Simulation summary

Ti4CdAu (space group #123), superlattice with 1/1 periodicity
functional: GGA-PBEsol
DOS near EF (about ±0.4 eV): 0.829 states/eV per atom
G_VRH: 46.49 GPa
Young's modulus (Voigt–Reuss–Hill average): 123.2 GPa
Poisson's ratio (Hill): 0.325
polycrystalline longitudinal sound velocity: 4.710 km/s
vt (polycrystal): 2.396 km/s